Simulation summary

According to DFT (PBEsol), Ti3Co13 (space group P-6m2) (at 16 GPa) has a magnetization M of 0.8 μB per atom.
According to r²SCAN+rVV10, HfNiSi3 (space group Cmmm) has a D(E) averaged from about 0.2 eV below to about 0.2 eV above EF of 0.175 states/eV per atom.
At the PET-MAD-S 1.6 (machine-learned potential) level, Sr2IrRhZn4 (space group Amm2) shows a mean atomic volume of 21 A^3/atom.
At the r²SCAN0 level, In3Ga2BP6 (space group P3m1) shows a calculated energy band gap of 1.4 eV.
According to hybrid DFT (HSE06), tetragonal scheelite bismuth vanadate has a calculated direct gap Eg,dir of 3.489 eV and an orientationally averaged effective hole mass (harmonic average) of 1.102 m_0.
According to DFT (PBEsol), Sr2MgHg3 (space group Cm) has a D(E) averaged from about 0.2 eV below to about 0.2 eV above EF of 0.683 states/eV per atom.
At the MS-B86bl level, Ag2Co5Cu (space group Cmmm) shows a D(E) averaged from about 0.2 eV below to about 0.2 eV above EF of 0.579 states/eV per atom, a spin polarization near EF of -53.28 % and a largest on-site spin moment of 1.870 μ_B.
According to DFT (LDA), CaPd5AlGa (space group Cmcm) (remark: doubtful: it includes the strain energy of another functional's geometry) has a formation energy per atom of -0.7 eV atom⁻¹.
At the hybrid DFT (HSE06) level, PbGe5Se8 (space group C2/m) (on the lattice of Sn5PbSe8) shows a D(E) averaged from about 0.4 eV below to about 0.4 eV above EF of 0.345 states/eV per atom.
According to DFT (PBEsol), CaMgGe (space group P-62m) has a polycrystalline shear modulus in the Voigt-Reuss-Hill approximation of 43.81 GPa, a polycrystalline Young's modulus (Hill) of 102.0 GPa, a c11 of 106.0 GPa, a c12 of 20.32 GPa, a c13 of 24.79 GPa and a c33 of 103.5 GPa.
At the hybrid DFT (HSE06) level, CuGaTi2O6 (space group R3) (-2.4% biaxial strain in the (10-10) plane) shows a calculated direct gap Eg,dir of 2.083 eV.
Experimentally, unstrained ZnO (P63mc) has a band gap of 3.2 eV (bulk). According to DD-RSH-CAM, ZnO (zinc oxide) (space group P3m1) (+2.4% uniaxial strain along [11-20], other dimensions held) has a calculated direct gap Eg,dir of 3.107 eV and a median photon energy of the optical transitions of 10.98 eV.
According to optB88-vdW, Ti2Se3 (space group R-3m) (+1% uniaxial strain along [11-20]) has a D(E) averaged from about 0.2 eV below to about 0.2 eV above EF of 1.065 states/eV per atom, a strain energy of 0.420 meV/atom and a tension-positive uniaxial stress of 0.886 GPa.
According to rev-vdW-DF2, PdTeI2 (space group P21/m) (+1.5% shear strain between [100] and [010]) (remark: doubtful: this method may have relaxed the cell to another structure than the given one) has a D(E) averaged from about 0.2 eV below to about 0.2 eV above EF of 0.110 states/eV per atom.
According to r²SCAN+rVV10, AuNiSn (space group P-62m) has a mean atomic volume of 17 A^3/atom.
According to hybrid DFT (HSE06), InBPSb (space group P3m1) (-1.2% uniaxial strain along [1-100]) has a calculated direct gap Eg,dir of 1.195 eV.